First-principles data

Calculations on an N atom (bonded to 2 C and Zr, and to Al of the surface; one of 2 alike) of intact adsorbed Zr(NMe2)4 on bare Al(111) (coverage 0.91 per nm²) with PBEsol ΔSCF on r2SCAN+rVV10 geometries (remark: not checked against measurements) yield a N 1s BE shift (adsorbate-free surface WF added, ref. N bonded to 2 C and Zr in TDMAZ gas) of -0.14 eV.